DFT results

crystal; space group; case; method; result
B2 CoGa; Pm-3m; Zr substituting for Ga, 1 in 16; r2SCAN; "electronic DOS in a window of about ±0.4 eV centered on the Fermi energy 0.503 states/eV per atom; spin polarisation near the Fermi level 12.73 %; total magnetization of the cell 7.556 μB; maximum local spin moment 0.606 μB"
A15 Mo3Sn; Pm-3n; Ta substituting for Sn, 1 in 8; r²SCAN+SOC; electronic DOS in a window of about ±0.4 eV centered on the Fermi energy 0.582 states/eV per atom
MgRuIrGe; F-43m; neutral Ir_Ru defect, 32 atoms per supercell; r2SCAN; electronic DOS in a window of about ±0.4 eV centered on the Fermi energy 0.315 states/eV per atom
Mg2ZrRh; F-43m; Cd substituting for Mg (next to 4 Mg and 4 Zr), 1 in 16; optB88-vdW; electronic DOS in a window of about ±0.4 eV centered on the Fermi energy 0.826 states/eV per atom
Si2CGe; Pmc21; neutral Ge-on-Si antisite (site 3 of 4), 32-atom cell; GAM; electronic DOS in a window of about ±0.4 eV centered on the Fermi energy 0.067 states/eV per atom
Sc3Ag3InSe8; R-3m; neutral In_Sc defect, 30 atoms per supercell; PBEsol; electronic DOS in a window of about ±0.4 eV centered on the Fermi energy 0.400 states/eV per atom
CaMg8Al4; C2/m; neutral Ca interstitial, 26-atom cell; PBEsol; electronic DOS in a window of about ±0.4 eV centered on the Fermi energy 0.442 states/eV per atom
Rh3Cu4; I4/mmm; Ag_Rh defect (next to 8 Cu and 4 Rh), 16.7% Ag substitution; r²SCAN+SOC; electronic DOS in a window of about ±0.4 eV centered on the Fermi energy 0.734 states/eV per atom